orthorhombic Cd3SeTe2 (Imm2), biaxial ε_∥ = +1.5%, (010) plane / DFT (r2SCAN) / effective mass of electrons: 0.09 m0
trigonal ScInS3 (P3m1) / PBE0 / computed VBM–CBM gap: 3.10 eV
tetragonal MnFeNi6 (P4/mmm), biaxial ε_∥ = +1.5%, (001) plane / DFT (PBE) / strain perpendicular to the (001) plane: -1.696 %
WCr3O8 (Pm), -1.5% biaxial strain in the (001) plane / DFT (PBE) (remark: doubtful: the k-mesh, or the interpolation on it, may be too coarse) / net spin moment: 0.62 Bohr magnetons per atom
trigonal Ga2AlN3 (P3m1), P3m1-ordered, unlike-pair fraction 17% / MACE-MPA-0 (machine-learned potential) / energy measured from that of the P3m1 ordering with an unlike-pair fraction of 33%: -1.589 meV atom⁻¹
trigonal Nb5MoC3N3 (P3m1) / SevenNet-l3i5 (machine-learned potential) / lowest q = 0 optical phonon frequency ν_opt (minus sign if imaginary): 65.81 cm^-1
B20 manganese monosilicide (P213), biaxial ε_∥ = -1%, (001) plane / PET-OMat-S (machine-learned potential) / strain energy per atom: 2.594 meV atom⁻¹ / avg. in-plane stress (+ = tension): -3.673 GPa
trigonal Pb3C2Ge (P3m1) / DFT (r2SCAN) / cell volume per atom: 22.9 A^3/atom
tetragonal ordered Sc0.5In0.5N (P4/mmm) / GW (G0W0@LDA) / computed smallest direct gap: 1.980 eV
Y2CrSbO7 (Imma) / PBE+U / largest local spin magnetic moment μ_spin: 2.960 Bohr magnetons
trigonal HfSnS2Te2 (P3m1) / optB88-vdW / electronic density of states near the Fermi level (within about 0.2 eV): 0.268 states/eV per atom
tetragonal Hf2Mo3N5 (I4/mmm) / DFT (LDA) / cell volume per atom: 10.4 A^3/atom